Simulation summary

monoclinic zirconia (P21/c, no. 14), Nb-F pair (Nb_Zr–F_O), charge +1, spin 1/2, on the O site with 3 Zr at a mean 2.09 Å, about C1 symmetry, nucleus: Zr with 7 O at 2.05 to 2.31 Å, 3.5 Å from the atom with the most spin by r²SCAN on HSE06 geometries (remark: hardly checked against measurements for such a metal; the isotropic part is numerically unsure by about 3 MHz; the isotropic part lacks core polarization; in a test radical the isotropic part was over 25% off the all-electron value) -> isotropic ⁹¹Zr hyperfine coupling a -4.43 MHz
ordered Hf0.5Zr0.5O2 (Pc, no. 7), Ta-Al pair (Ta_Hf–Al_Zr), polar orthorhombic phase, Hf and Zr in alternate (001) planes, charge -1, spin 1/2, about C1 symmetry, nucleus: Zr with 7 O at 2.05 to 2.31 Å, 3.43 Å from the atom with the most spin by DFT-HSE06 (remark: hardly checked against measurements for such a metal; the isotropic part is numerically unsure by about 3 MHz; the isotropic part lacks core polarization) -> isotropic ⁹¹Zr hyperfine coupling a -3.40 MHz
cubic yttrium oxide (Ia-3, no. 206), H-Zr pair (H_i–Zr_Y), charge -1, spin 1/2, on the Y site with 6 O at a mean 2.28 Å, about C1 symmetry, nucleus: Zr with 6 O at 2.15 to 2.26 Å, part of the defect and with the most spin by DFT-HSE06 (remark: hardly checked against measurements for such a metal; much of the isotropic part may be the PAW potential's error; the isotropic part is numerically unsure by about 3 MHz; the orbital term is left out, and may be large; the isotropic part lacks core polarization) -> isotropic ⁹¹Zr hyperfine coupling a -60.4 MHz
ZrSiO4 (I41/amd), Al on Si's site next to a vacancy of O, charge +2, spin 1/2, about C1 symmetry, nucleus: Zr with 8 O at 2.13 to 2.32 Å, 4.73 Å from the atom with the most spin by PBEsol on HSE06 geometries (remark: the isotropic part is numerically unsure by about 3 MHz; the isotropic part lacks core polarization) -> isotropic ⁹¹Zr hyperfine coupling a -0.46 MHz